First-principles data

r²SCAN gives a statistically disordered mixed crystal of (Gd$_{0.25}$Y$_{0.75}$)$_{2}$BiO$_{2}$ (I4/mmm) an E$_{form}$ of -2.9 eV/atom.
r2SCAN+rVV10 with HSE06 band edges predicts that a vacancy on the nitrogen sublattice in h-BN (at the chemical potential limit most favorable to the defect) has a formation energy in the +1 charge state with the Fermi level at the valence band maximum of 2.06 eV, a formation energy in the 0 charge state with the Fermi level at the valence band maximum of 5.27 eV and a formation energy in the -1 charge state with the Fermi level at the valence band maximum of 9.55 eV.
HSE06 gives a (1 0 0)-oriented surface of barium niobium oxide BaNb$_{8}$O$_{14}$ (Pbam) (terminated by 3 O over O, from the bulk band edges) a CBM depth below vacuum of 5.2 eV.
r²SCAN gives a (1 0 0)-oriented surface of W-Al compound WAl$_{12}$ (Im$\bar{3}$) (terminated by 4 Al over WAl$_{4}$) an electron work function of 4.1 eV.
r2SCAN+rVV10 predicts that a (10$\bar{1}$4)-oriented surface of lead tin telluride PbSnTe$_{2}$ (R3m) (terminated by Te over Pb, from the bulk band edges) has a valence band maximum below the vacuum level of 4.0 eV.
HSE06 gives O vacancy in BiSnSbO6 (P-31c) (remark: further charges may be stable) a (+2/0) thermodynamic transition level above the valence band edge of 1.69 eV, a (+2/0) thermodynamic transition level below the conduction band edge of 1.75 eV, a (0/-2) thermodynamic transition level above the valence band edge of 3.07 eV and a (0/-2) thermodynamic transition level below the conduction band edge of 0.37 eV.
HSE06 gives Ca on Al's site next to Ca on Al's site in α-Al2O3 (R-3c) (remark: the host may rearrange around Ca_Al–Ca_Al(+1)) an association energy for $\mathrm{Ca_{Al}}$ (q = 0) + $\mathrm{Ca_{Al}}$ (q = +1) ⇌ ($\mathrm{Ca_{Al}}$–$\mathrm{Ca_{Al}}$) (q = +1) (positive = bound) of 1.01 eV.
r²SCAN gives a (0 0 1)-oriented surface of nickel platinum silicide Ni$_{3}$PtSi$_{4}$ (Pm) (terminated by Si over Pt) an electron work function of 4.8 eV.
r2SCAN with HSE06 band edges predicts that nitrogen replacing oxygen in Sr$_{6}$YAl(BO$_{3}$)$_{6}$ (R$\bar{3}$) (Wyckoff position 18f (0.03, 0.87, 0.15), at the chemical potential limit most favorable to the defect) has a defect formation enthalpy with the Fermi energy at midgap of 1.91 eV.
r2SCAN+rVV10 with HSE06 band edges gives interstitial Te in CdZnTe2 (Cm) a 300 K emission peak width (FWHM) for capture of a CBM electron by the +1 charge state of 0.21 eV.
HSE06 predicts that Li on Be's site in orthorhombic BeSiN2 (Pna21) (remark: further charges may be stable) has a (0/-1) thermodynamic transition level above the valence band edge of 0.83 eV and a (0/-1) thermodynamic transition level below the conduction band edge of 5.67 eV.
r2SCAN+rVV10 predicts that a (0 1 0)-oriented Sn(SCN)F surface (Pnma) (terminated by a half layer of Sn(SCN)F over Sn(SCN)F) has an isotropic surface stress f (tensile positive) of 0.1 N/m.
r²SCAN predicts that a (1 1 0)-oriented surface of zinc beryllium oxide ZnBeO$_{2}$ (I$\bar{4}$2d) (terminated by O over ZnBe) has a surface energy of 1.3 J m-2.
HSE06 predicts that a (1 0 0)-oriented surface of copper phosphide CuP$_{10}$ (P$\bar{1}$) (terminated by 4 P over 3 P, from the bulk band edges) has a CBM depth below vacuum of 3.7 eV.
HSE06 predicts that diffusion of the $\mathrm{In_{Si}}$-$\mathrm{V_{Si}}$ complex in Si (diamond-cubic, singly negative) (remark: In r2SCAN, at the lowest form, the triplet lies only +0.02 eV from the closed shell before it relaxes, and it has a path only in the smaller cell; r2SCAN's value in the smaller cell, where this and the later corrections are taken, differs from the larger cell's by 0.20 eV; this method missed its lab check) has a migration barrier in all three dimensions of 2.27 eV.
HSE06 gives a statistically disordered mixed crystal of CuAl$_{0.375}$In$_{0.625}$Se$_{2}$ (I$\bar{4}$2d) a calculated band gap including spin-orbit coupling of 1.19 eV and a calculated bowing constant of the band gap of 0.44 eV.
HSE06 gives the (210) surface of cubic BaSnO3 (Pm-3m) (ending in half a plane of BaO over SnO2, from the bulk band edges) a valence band maximum below the vacuum level of 5.9 eV. Experimentally, BaSnO3 (Pm-3m) has an ionisation energy of 7.01 eV.
r²SCAN gives Mg on Hf's site next to Zr on Hf's site in monoclinic HfO2 (P21/c) a (0/-2) thermodynamic transition level above the valence band edge of 0.46 eV.
r2SCAN+U predicts that a (001) slab of monoclinic double perovskite Sr2CoWO6 (outermost layer half a plane of Sr, subsurface O, from the bulk band edges) has a valence band maximum below the vacuum level of 3.6 eV.
r²SCAN predicts that germanium replacing gallium paired with fluorine replacing oxygen in monoclinic Ga$_{2}$O$_{3}$ has a lowest calculated energy vs. the NN pair (charge +2, separation 3.53 Å) of -0.33 eV, a lowest calculated energy vs. the NN pair (charge +2, separation 3.65 Å) of -0.44 eV and a lowest calculated energy vs. the NN pair (charge +2, separation 4.4 Å) of -0.45 eV.
r2SCAN with HSE06 band edges gives a vacancy on the hydrogen sublattice in (H$_{3}$O)LiSO$_{4}$ (Pna2$_{1}$) (4a position with (x, y, z) = (0.01, 0.18, 0.48)) (remark: further charges may be stable) a no. of unpaired electrons for defect charge 0 of 1 and a no. of unpaired electrons for defect charge -1 of 0.00.
r²SCAN gives the (10-10) surface of MgRu2O6 (P321) (ending in O over 2 O and MgRu) an electron work function of 5.9 eV.
r²SCAN predicts that a statistically disordered mixed crystal of (Y$_{0.25}$Ca$_{0.75}$)$_{2}$Ru$_{2}$O$_{7}$ (Fd$\bar{3}$m) has a V/N of 12 Å^3/atom.
r2SCAN with HSE06 band edges gives fluorine replacing oxygen in BaZn$_{3}$V$_{2}$O$_{8}$(OH)$_{2}$ (R$\bar{3}$m) (18h site at (0.16, 0.84, 0.56), under the most favorable growth conditions for the defect) (remark: further charges may be stable; By its imaginary polar vibration the perfect crystal would distort at 0 K, and these numbers are for the undistorted form) a defect formation enthalpy with the Fermi energy at midgap of 0.35 eV.
r²SCAN predicts that a neutral Co vacancy in Fe7Co2 (P-3m1) (Co-rich) (remark: ends as Fe on Co's site beside a vacancy of Fe) has a defect formation enthalpy ΔH$_{f}$ of 2.2 eV.
r2SCAN with HSE06 band edges predicts that interstitial Mg in columbite-type MgV2O6 (Pbcn) (in the growth that favours it most) (remark: further charges may be stable) has a formation energy in the +2 charge state with the Fermi level at the valence band maximum of -2.38 eV and a formation energy in the +1 charge state with the Fermi level at the valence band maximum of 0.07 eV.
r²SCAN gives a (10$\bar{1}$0)-oriented surface of W-Al compound WAl$_{5}$ (P6$_{3}$22) (terminated by a half layer of Al over WAl$_{3}$) a surface energy of 1.7 J m-2.
r²SCAN predicts that a (10$\bar{1}$2)-oriented surface of bismuth ruthenium oxide BiRu$_{2}$O$_{6}$ (P$\bar{3}$1m) (terminated by O over Ru, from the bulk band edges) has a valence band maximum below the vacuum level of 5.9 eV.
r2SCAN with HSE06 band edges predicts that O on N's site in wurtzite AlN (P63mc) (in the growth that favours it most) (remark: further charges may be stable) has a defect formation enthalpy with the Fermi energy at midgap of -0.06 eV.
HSE06 gives Zn on Ga's site next to a vacancy of Ga in wurtzite GaN (P63mc) (remark: Zn_Ga–v_Ga can rearrange into a lower defect) a (-1/-2) thermodynamic transition level above the valence band edge of 1.67 eV, a (-1/-2) thermodynamic transition level below the conduction band edge of 1.53 eV, a (-2/-3) thermodynamic transition level above the valence band edge of 2.20 eV and a (-2/-3) thermodynamic transition level below the conduction band edge of 1.00 eV.
r2SCAN with HSE06 band edges gives interstitial O in Mg2ZnO3 (P-3m1) a (0/-2) thermodynamic transition level above the valence band edge of 4.05 eV and a (0/-2) thermodynamic transition level below the conduction band edge of 0.92 eV.
r2SCAN+rVV10 with HSE06 band edges predicts that Mg on Al's site in Cu2InAlTe4 (I-4) has a (0/-1) thermodynamic transition level above the valence band edge of 0.05 eV and a (0/-1) thermodynamic transition level below the conduction band edge of 1.50 eV.